Simulation summary

* WMo3N2 (Imm2): DFT-PBEsol a-axis length 4.178 angstrom, b 4.203 angstrom, c 8.110 angstrom, D_calc 11.66 g/cm3, average nearest-neighbor distance 2.095 angstrom, shortest nearest-neighbor distance 2.085 angstrom
* Au5Sn (R32), Al substituting for Sn, 1 in 4: DFT (LDA) a-axis length 4.988 angstrom, c 14.38 angstrom, average distance from the dopant site to its 12 nearest neighbors 2.839 angstrom, per-atom volume change ΔV/V_0 -1.601 %
* HfZr2N3 (P-3m1), Nb substituting for Zr, 1 in 8: DFT-r2SCAN a-axis length 3.215 angstrom, c 7.891 angstrom, average distance from the dopant site to its 6 nearest neighbors 2.309 angstrom, per-atom volume change ΔV/V_0 -0.902 %
* Mo4Ti (Fmmm): DFT-PBE a-axis length 3.157 angstrom, b 4.515 angstrom, c 22.26 angstrom, D_calc 9.039 g/cm3, average nearest-neighbor distance 2.721 angstrom, shortest nearest-neighbor distance 2.716 angstrom
* face-centered cubic cobalt metal: DFT-PBE a-axis length 3.520 angstrom, D_calc 8.973 g/cm3, average nearest-neighbor distance 2.489 angstrom, shortest nearest-neighbor distance 2.489 angstrom [observed: a = 3.544 Å (γ (β), face-centered cubic), density = 8.8 g/cm³ (fcc, 298 K)]
* HfO8TiZr2 (Cmmm), N atom occupying an O lattice site (N_O) (next to 1 Hf and 2 Zr), 1 in 16: DFT-r2SCAN a-axis length 6.809 angstrom, b 6.788 angstrom, c 6.363 angstrom, average distance from the dopant site to its 3 nearest neighbors 2.132 angstrom, per-atom volume change ΔV/V_0 0.921 %
* Fe (R-3m), Co substituting for Fe, under +4.5% of biaxial strain in the (111) plane, 11.1% Co: DFT-PBEsol a-axis length 4.115 angstrom, c 2.384 angstrom, average distance from the dopant site to its 8 nearest neighbors 2.468 angstrom, per-atom volume change ΔV/V_0 0.553 %
* CN3Nb2W2 (Pm): DFT-PBEsol a-axis length 5.674 angstrom, b 2.908 angstrom, c 5.786 angstrom
* Cd2Hg2SeTe3 (R3m): DFT-r2SCAN a-axis length 4.582 angstrom, c 44.67 angstrom, D_calc 6.673 g/cm3, average nearest-neighbor distance 2.772 angstrom, shortest nearest-neighbor distance 2.651 angstrom
* Al4GaSb5 (R3m), Hg atom occupying an Al lattice site (Hg_Al) (site 4 of 4), 1 in 16: DFT-PBE a-axis length 4.409 angstrom, c 54.22 angstrom, average distance from the dopant site to its 4 nearest neighbors 2.806 angstrom, per-atom volume change ΔV/V_0 0.687 %
* InGaAl2O6 (R3), Pb substituting for Al (site 2 of 2), 1 in 8: DFT-PBE a-axis length 5.164 angstrom, c 13.63 angstrom, average distance from the dopant site to its 6 nearest neighbors 2.295 angstrom, per-atom volume change ΔV/V_0 3.649 %
* Cd3SSeTe (P3m1): DFT-PBE a-axis length 4.421 angstrom, c 21.69 angstrom